r2SCAN ΔSCF run on amorphous In-Ga-Zn oxide (In:Ga:Zn = 2:1:2), Ga atom (neighbours O at 1.89, 1.92, 1.92 and 1.98 Å; H at 1.75 Å; nearest metal Ga at 2.98 Å; 1.75 Å from the defect) at interstitial H (charge -1; as H on metal; nearest metals Ga at 1.7 Å, In at 1.8 Å, Zn at 3.0 Å, In at 3.0 Å and Zn at 3.1 Å) (remark: not checked against measurements; a learned potential made the glass; usually not the lowest form at this charge; includes a lasting rearrangement of the glass; without the cell's charged background, about 0.2 eV higher per unit of positive charge) finished: core-level Ga 2p binding-energy shift (relative to its element's mean in the defect-free film) = 0.00 eV
r2SCAN ΔSCF on r2SCAN+rVV10 geometries run on clean, distorted cubic TaN(100) surface, C atom (bonded to 2 H, N and C; one of 4 alike) of intact adsorbed Hf(NEtMe)4, surface concentration Γ = 0.65 nm⁻² (remark: not checked against measurements; the thin slab distorts; the surface is metastable, as it has a lower form; the slab is probably too thin, so it may be 0.4 eV off) finished: initial-state part of the C 1s shift (relative to C bonded to 2 H, N and C in gaseous Hf(NEtMe)4, after adding the adsorbate-free surface's work function) = 1.03 eV
r2SCAN+rVV10 run on single Ca atom on suspended single-layer GaS with one V_S in the top face, deposited from above, final relaxed position, 63 atoms in the periodic sheet finished: highest filled level relative to the vacuum (on the atom's side) = -4.47 eV, lowest empty level relative to the vacuum (on the atom's side) = -3.00 eV
PBEsol ΔSCF on r2SCAN+rVV10 geometries run on clean monoclinic HfO2(-111) surface, surface Hf atom (bonded to 6 O, and to Cl of the adsorbate; 1.3 Å below the adsorbate-free surface's top heavy atom; one of 4 alike) beside the adsorbed product of the step ZrCl4 → ZrCl3* + Cl*, surface concentration Γ = 0.76 nm⁻² (remark: its lab check passed, but had no case like this; its calibration, in a metal, may not carry over; the product may have lower forms; less sure for a transition metal in a compound) finished: core-level Hf 4f7/2 binding energy (from the vacuum level of the adsorbate-free surface, calibrated to one measured line) = 21.39 eV
transition-state theory with Eckart tunneling on PW6B95-D3(BJ)//ωB97X-D3(BJ) run on gas-phase protolysis WHCp2I + HI → WCp2I2 + H2 (remark: the same calculation in ωB97M-V missed its lab check on rates) finished: log10 of the rate constant in cm³ molecule⁻¹ s⁻¹ (100 °C, high-pressure limit) = -27.1, log10 of the rate constant in cm³ molecule⁻¹ s⁻¹ (200 °C, high-pressure limit) = -24.1, log10 of the rate constant in cm³ molecule⁻¹ s⁻¹ (300 °C, high-pressure limit) = -22.1, log10 of the rate constant in cm³ molecule⁻¹ s⁻¹ (400 °C, high-pressure limit) = -20.6
r2SCAN with half a core hole run on amorphous InGaZnO_x (In/Ga/Zn molar ratio 1/2/1), O atom (neighbours Ga at 1.83 Å (which has 4 O), Ga at 1.87 Å (4 O), Zn at 1.93 Å (4 O)), no defects, quench #7, broadening = 1 eV, energy calibrated to expt. ZnO peak (remark: such values missed their lab check; a learned potential made the glass) finished: onset of the O K-edge absorption (where the cross-section reaches 0.25 Mb) = 533.09 eV, centroid of the O K-edge absorption (over 528 to 548 eV) = 539.14 eV, peak energy of the O K-edge absorption (1st of 2 peaks) = 536.9 eV, peak energy of the O K-edge absorption (2nd of 2 peaks) = 543.4 eV
r2SCAN with a full core hole run on amorphous InGaZnO_x (In/Ga/Zn molar ratio 3/2/1), O atom (neighbours In at 2.09 Å (which has 6 O), In at 2.12 Å (6 O), In at 2.32 Å (6 O), In at 2.33 Å (5 O)), no defects, quench #8, broadening = 1 eV, energy calibrated to expt. ZnO peak (remark: not checked against measurements; a learned potential made the glass) finished: peak cross-section of the O K-edge absorption (1st of 3 peaks) = 1.07 Mb, peak cross-section of the O K-edge absorption (2nd of 3 peaks) = 0.78 Mb, peak cross-section of the O K-edge absorption (3rd of 3 peaks) = 0.35 Mb
HSE06 hybrid DFT run on B4 ZnO, missing O atom paired with an In atom occupying a Zn lattice site (VO–InZn), total spin moment of 1 μB in the +2 charge state and 0 μB in the +1 charge state (remark: one charge is never the lowest (negative U); the pair isn't bound at some charges) finished: mass-weighted displacement ΔQ between the charge states (+2/+1) = 4.86 amu^½ Å, largest displacement of an atom between the charge states (+2/+1) = 0.30 Å
RPBE on rescaled rev-vdW-DF2 geometries run on substitutional Sc at a lattice site 0.8 Å below the stepped Ru(10-15) surface (remark: the same calculation in rev-vdW-DF2 missed its lab check on pure metals) finished: substitution energy (Sc taken from solid Sc, Ru returned to solid Ru) = -1.67 eV, segregation energy (from the like site 3.9 Å deep, negative if this site is favored) = -1.22 eV
rev-vdW-DF2 run on α-cristobalite SiO2(101) surface with 4.9 single silanol groups per nm², band of the Ru-C stretch of CH bonded to two C and Ru (mixed with the skeletal bend at CH bonded to two C and Ru; one mode per cell) at the reacting site after the step Ru(chd)(CO)3 → Ru(chd)(CO)2* + CO (chd = 1,3-cyclohexadiene), 1.6 nm² surface cell (remark: not checked against measurements; the product may have lower forms; less sure, as it couples to atoms that were held) finished: infrared intensity (per cell, field normal to the surface) = 4.0 km/mol
HSE06-D3(BJ)//r2SCAN+rVV10 with a CCSD(T) cluster correction run on a-Si3N4 surface model with 4.3 NH2 sites and 4.3 NH sites per nm², etch step (*N)3SiF + HCl(g) → (*N)2SiClF + *NH (HCl breaking the Si-N back bond), central Si with r(Si–F) = 1.61 Å and r(Si–N) = 1.74, 1.74, 1.75 Å before reaction, scissile bond 1.74 Å, A_cell = 1.16 nm² (remark: r2SCAN+rVV10 missed its lab check on barriers; a higher saddle may lie on the way; its edge-sharing tetrahedra may be unusually reactive; one patch of a glass that a learned potential made; one site of one small amorphous model; the saddle covers only a later part of the step; the surface is metastable, as it has a lower form) finished: transition-state energy (relative to the separated reactants) = 1.46 eV
r2SCAN meta-GGA run on diamond cubic Si, Fe interstitial paired with a B substitutional (Fe_i–B_Si), total spin moment of 4 μB in the +1 charge state and 3 μB in the 0 charge state (remark: one charge would lose its carrier to a band; from an extrapolated curve; such values missed their lab check) finished: relaxation energy (charge +1, from the geometry of charge 0) = 0.02 eV, Huang Rhys factor (charge +1, from the geometry of charge 0) = 1.2
PBE0-D3(BJ)/SMD//B3LYP-D4 run on Si–Si bond cleavage in the silicon cluster model SiH3-SiH3 by NH2O⁻ in aqueous solution, associative pathway, 3 additional explicit waters, etchant concentration 1 mol/L (remark: this method missed its lab check; no saddle was found, so a constrained structure stands in for it) finished: Gibbs energy of the first transition state relative to the separated reactants (Si-O forms, 25 °C) = 26.1 kJ/mol
DFT (PBEsol) run on Rh in Fm-3m, adsorbed atomic N on the (111) surface, unreconstructed, with the B step (close-packed, with a triangular microfacet), on the vicinal (332) surface with terraces 12.3 Å wide, one N per 8.0 Å of step, with N in the terrace's middle, in an fcc hollow, bonded to 3 Rh of the terrace (remark: not checked against measurements; on a coarse k-mesh; may be a saddle) finished: energy above its best site in the terrace's middle = 0.19 eV
r2SCAN meta-GGA run on a-GaZnO (Ga:Zn = 5:1), O atom (bonded to 3 Ga at 1.81 to 2.23 Å), quenched sample no. 6, free of defects (remark: such values missed their lab check; a learned potential made the glass) finished: quadrupole coupling C_Q of ¹⁷O = 5.34 MHz, field-gradient asymmetry η = 0.22
RPBE//r2SCAN+rVV10 run on Co(0001) with 10.7 F per nm² on its terrace, etch step *CoF + *F → CoF2(g) (the Co is an adatom, and takes F from the terrace), 0.84 nm² cell (remark: not checked against measurements; its electronic state is in doubt; no saddle was found; the open-shell product is less sure) finished: overall barrier (largest rise from any state to a later one, desorption included) = 0.60 eV
rev-vdW-DF2 run on reaction Ti(CH3CH(CH3)O)4* → Ti(CH3CH(CH3)O)3* + CH3CH(CH3)O* on Si-terminated C54-TiSi2(111) precovered with 4.4 I per nm², supercell area of 1.82 nm² (remark: this method missed its lab check on clean surfaces' barriers; the surface itself rearranges; the layer rearranges into a higher form than its reference, and a lower one may exist; any barrier to entering the layer is left out; only an estimate, as no saddle converged) finished: energy of the transition state relative to the gas-phase reactant = -0.04 eV
TASK run on substitutional N on the Si site with added H near the Si2N2O/Si(001) interface, Si side of interface 1, d = 3.9 Å (remark: one site in one model; one charge is only metastable; an unsure charge correction; the same calculation in HSE06 missed its lab check) finished: transition level above valence band of Si (+2/+1) = -0.13 eV
rev-vdW-DF2 run on COOH adsorbed on Mo(110) precovered with 5.3 I per nm², 1.12 nm² cell finished: shortest bond from adsorbate O to surface Mo = 2.15 Å, shortest bond from adsorbate C to surface Mo = 2.10 Å, longest O-C bond length within the adsorbate = 1.35 Å, O-H bond length within the adsorbate = 0.98 Å
RPBE-D3(0) on r2SCAN+rVV10 geometries run on one He atom on free-standing graphene with a divacancy whose 4 rim atoms each carry one H (remark: r2SCAN+rVV10 missed its lab check on the few such cases measured; partly strain, at r2SCAN+rVV10's lattice constant) finished: energy relative to the free gas (at the transition state for passing through) = 1.80 eV, barrier to pass through the sheet from its physisorption well = 1.83 eV
r2SCAN meta-GGA run on PtAl2 in Fm-3m, Br diffusing interstitially, kick-out geometry at rest (Br replaces Pt, which is ejected), at the highest saddle point of 3D diffusion, nearest neighbours 6 Al + 2 Pt, Al host atoms relaxed off their sites finished: shortest Br-Al distance = 2.43 Å, shortest Br-Pt distance = 2.57 Å, distance of Br from the nearest ideal Al site (a vacated one) = 1.64 Å, length of Br's hop = 2.61 Å
r2SCAN with HSE06 band edges run on ferroelectric LiTaO3, Fe atom occupying a Ta lattice site (FeTa), growth conditions chosen to minimise the dopant's formation energy, chemical potentials of -2.65 eV (Fe) and -8.51 eV (Ta) referenced to the elements (remark: not checked against measurements) finished: formation energy with Fermi level at valence band top (charge +4) = -1.76 eV, formation energy with Fermi level at valence band top (charge +2) = 0.21 eV, formation energy with Fermi level at valence band top (charge +1) = 1.21 eV, formation energy with Fermi level at valence band top (charge 0) = 2.24 eV, formation energy with Fermi level at valence band top (charge -1) = 4.39 eV, formation energy with Fermi level at valence band top (charge -2) = 6.45 eV
LAK on r2SCAN geometries run on a-GaZnO (Ga:Zn = 1:5), O atom (bonded to 1 Ga and 3 Zn; 3.14 Å from the defect) at an O vacancy holding one H (charge +1; as H on metal; the missing O was bonded to 4 Zn; nearest metals Zn at 1.8 Å, Zn at 1.9 Å, Zn at 2.6 Å, Zn at 2.7 Å and Zn at 3.1 Å) (remark: such values missed their lab check; a learned potential made the glass) finished: quadrupole coupling C_Q of ¹⁷O = -3.39 MHz
r2SCAN meta-GGA run on diamond (C), Pt substitutional (PtC), total spin moment of 3 μB in the -1 charge state and 2 μB in the -2 charge state (remark: one charge would lose its carrier to a band; this method missed its lab check) finished: transition level above valence band (-1/-2) = 4.71 eV, transition level below conduction band (-1/-2) = -0.35 eV
RPBE//rev-vdW-DF2 run on SiF2I2 on a tetragonal MoSi2(110) surface terminated by both Mo and Si atoms (remark: the same calculation in rev-vdW-DF2 missed its lab check) finished: adsorption energy (negative if bound) = -0.75 eV, formation energy (against HF(g), SiH4(g), HI(g) and H2(g)) = -4.12 eV
RPBE//r2SCAN+rVV10 run on otherwise clean Ge(001)-2×1, reaction GeCl3* → GeCl2* + Cl* (decomposition of an adsorbed fragment; the group's Cl moves to a surface Ge atom that is two bonds from its site, and its Ge atom bonds to a surface Ge atom that is two bonds from its site) at the two atoms of one dimer (Ge-GeCl3 and Ge-Cl), 2.56 nm² cell (remark: not checked against measurements; a state with two lone dangling bonds may have a lower, spin-polarized form; other bonds change too) finished: reaction energy = 0.14 eV
r2SCAN meta-GGA run on amorphous In-Zn oxide (In:Zn = 1:2), O atom (neighbours Zn at 1.96 Å (which has 4 O), In at 2.15 Å (5 O), In at 2.15 Å (4 O), Zn at 2.21 Å (5 O); 2.2 Å from the defect) at an O vacancy (charge +2; the missing O was bonded to 1 In and 3 Zn; nearest metals Zn at 2.0 Å, Zn at 2.1 Å, Zn at 2.5 Å, In at 2.8 Å and In at 2.9 Å) (remark: such values missed their lab check; a learned potential made the glass; includes a lasting rearrangement of the glass) finished: quadrupole coupling C_Q of ¹⁷O = 3.19 MHz, field-gradient asymmetry η = 0.55
LAK ΔSCF on r2SCAN geometries run on amorphous Ga-Zn oxide (Ga:Zn = 1:2), Zn atom (neighbours O at 1.99, 2.02 and 2.04 Å; H at 1.58 Å; nearest metal Zn at 2.80 Å; 1.58 Å from the defect) at interstitial H (charge -1; as H on metal; nearest metals Zn at 1.6 Å, Zn at 1.8 Å, Ga at 3.2 Å, Ga at 3.4 Å and Zn at 3.5 Å) (remark: not checked against measurements; a learned potential made the glass; usually not the lowest form at this charge; includes a lasting rearrangement of the glass; without the cell's charged background, about 0.2 eV higher per unit of positive charge) finished: core-level Zn 2p binding-energy shift (relative to its element's mean in the defect-free film) = -0.10 eV
transition-state theory on RPBE with PBEsol's prefactor run on lone Cr adatom on stepped Hf(0001) at the B step (triangular microfacet) (remark: the same calculation in r2SCAN+rVV10 missed its lab check on barriers; the search for paths was incomplete; a saddle lies slightly off the traced path) finished: rate per path of hopping along the step's foot (25 °C) = 7.7e+08 s⁻¹, rate per path of hopping along the step's foot (100 °C) = 3.9e+09 s⁻¹, rate per path of hopping along the step's foot (250 °C) = 2.4e+10 s⁻¹, rate per path of hopping along the step's foot (400 °C) = 6.7e+10 s⁻¹
PBE0-D3(BJ)//ωB97X-D3(BJ) run on RuH(PF3)4 + H2 abstraction channel of the gas-phase H + RuH2(PF3)4 reaction (remark: the same calculation in ωB97M-V missed its lab check on activation energies) finished: activation enthalpy at 298 K (from separated reactants, doublet path) = -4.9 kJ/mol
r2SCAN ΔSCF on HSE06 geometries run on SiO2 layer on the 4H-SiC(1-100) surface, C atom (bonded to 1 H at 1.10 Å and 3 Si at 1.81 to 1.84 Å; bonded to the added H; 0.7 Å into the 4H-SiC from the interface) at interstitial H (charge -1; 1.7 Å into the 4H-SiC from the interface) in a stack (remark: atoms' shifts narrowly missed their lab check; one small model of the interface) finished: core-level C 1s binding-energy shift (relative to the mean line inside the 4H-SiC without the defect) = -0.79 eV
DFT (PBEsol) run on Ca/Hf co-substituted wurtzite AlN with cation-site fractions of 16.7% Ca and 16.7% Hf, film orientation (0001), biaxial strain -1%, one Al32Ca8Hf8N48 SQS, switching path: uniform, via layered hexagonal (remark: not checked against measurements) finished: switching barrier = 331.4 meV per formula unit, energy of the reversed state relative to the start, with the dopants left in place = -14.0 meV per formula unit, spontaneous polarization (half the charge switched along c) = 117.2 μC/cm²